Calculated properties

* Al2InN8Sc4Y (Cm, No. 8): PET-MAD-S 1.6 (machine-learned potential) lowest Γ-point phonon frequency excluding acoustic modes (imaginary reported as negative) 109.4 1/cm
* Se3TeZn4 (P-43m, No. 215): Stillinger-Weber (force field) V/N 24.3 Å^3/atom
* δ-NW, biaxially strained by +1% in the (0001) plane: DFT (PBEsol) lowest Γ-point phonon frequency excluding acoustic modes (imaginary reported as negative) 465.7 1/cm
* Pb2STe (Cm, No. 8): DFT (PBEsol) formation energy from the elements -0.42 eV/atom